DFT results

Q: What does r2SCAN+rVV10 give for Si(110), with one H on each top Si atom, after replacing 9.6 H per nm² by I (1.25 nm² cell) (remark: a rebuilt layer, which a real surface needn't reach; from a provisional projection)?
A: The avg. ICOHP (Si–Si back bonds, intact), before modification, surface Si binding 1 added I is -5.56 eV and the average back-bond ICOHP to Si after surface modification (unbroken bonds, surface Si with 1 added I) is -5.45 eV.